DFT results

ordered Mg0.4Cd0.6Se0.4Te0.6 (No. 119), (100) surface, 4.5 Å film by r2SCAN meta-GGA => surface energy γ 0.3 J/m2
Mg3La4Y (P4/mmm), (110) surface, 13.6 Å film by r2SCAN+SOC => average DOS within approximately ±0.2 eV of the Fermi level 1.274 states/eV per atom
Sn2Pt2SSe7 (Cm), sheet, 1 layer by r2SCAN+rVV10 => cleavage energy E_cl 0.3 J/m2
Ti4Ru (No. 166) by r2SCAN meta-GGA => average DOS within approximately ±0.2 eV of the Fermi level 0.882 states/eV per atom